Computed values

BaCa₂Zn₂MgCd (space group R3m); r²SCAN; cell volume per atom: 30.8 Å^3/atom
Pt₃S₃TeSe₂ (space group Cm), -1.6% (001) biaxial strain; PBEsol; density of states N(E) averaged over approximately EF ± 0.2 eV: 0.215 states/eV per atom; strain energy: 5.255 meV per atom; mean in-plane stress σ∥ (positive = tensile): -2.640 GPa
V9Se8 (space group P1); r²SCAN; maximum first-shell bond length around selenium: 2.703 Å
HfSnSe₄ (space group P-3m1), +1% (0001) biaxial strain; r2SCAN+D3(BJ) (remark: without LO-TO splitting); highest phonon wavenumber at q = 0 (without LO–TO splitting): 259 cm^-1
Ba2BiSb3Se8 (space group Cm); MS-PBEl; theoretical lowest direct bandgap: 0.602 eV
PbAg2GeO4 (space group I222); DD-RSH-CAM; theoretical lowest direct bandgap: 2.994 eV
HfRh₄Ag₂Si (space group P4/mmm); r²SCAN; formation enthalpy: -0.41 eV atom⁻¹
HfZrSe₄ (space group P2/m); r2SCAN+rVV10; ρ: 6.367 g/cm^3; nearest-neighbor distance averaged over all atoms: 2.671 Å; lattice parameter a: 6.203 Å; cell length b: 3.770 Å; lattice parameter c: 6.531 Å; lattice angle β of the conventional cell: 90.01 degrees
La₂Au₆Si (space group P-3m1); r2SCAN+rVV10+SOC; cell volume per atom: 20.7 Å^3/atom
Cu₂B₂SSe₃ (space group P1); MACE-MPA-0+D3(BJ) (machine-learned potential); transverse sound velocity vt of the polycrystalline aggregate: 2.633 km/s; Debye temperature from elastic constants: 347.8 K
Mn₃Pt₁₂Cu (space group P4/mmm); HSE06; net magnetization: 0.96 μB/atom
Hf₃NiRh₂ (space group P4/mmm); r²SCAN; formation enthalpy: -0.73 eV atom⁻¹